First-principles data

At the optB86b-vdW level, Ge2Se3 (P-3m1, trigonal) shows a formation energy of -0.21 eV per atom.
At the r²SCAN level, Na3HgF7 (P1) shows a formation energy of -2.05 eV per atom.
According to HSE, CuAu-ordered Ga0.5Al0.5N has a formation energy of -1.02 eV per atom.
According to r²SCAN, PtAs (P-3m1) has a formation energy of -0.40 eV per atom.
At the r2SCAN+rVV10 level, orthorhombic BeSiN2 (Pna21) shows a formation energy of -1.46 eV per atom.
At the HSE06+D3 level, AlSe (R-3m, rhombohedral) shows a formation energy of -0.78 eV per atom.
According to r2SCANh, Rb2WO4 (Pnma, orthorhombic) has a formation energy of -2.33 eV per atom.
According to r²SCAN, ordered ScMg0.75Zn0.25 (P4/mmm, tetragonal) has a formation energy of -0.12 eV per atom.
According to r²SCAN, Zr2Ga3 (Fdd2, orthorhombic) has a formation energy of -0.69 eV per atom.
According to HSE, GdV2O4 (Pnma, orthorhombic) has a formation energy of -2.95 eV per atom.
According to r2SCAN+rVV10, Rb3TlO3 (P21/c, monoclinic) has a formation energy of -1.26 eV per atom.
According to r²SCAN, Co4GeB (Pnma, orthorhombic) has a formation energy of -0.05 eV per atom.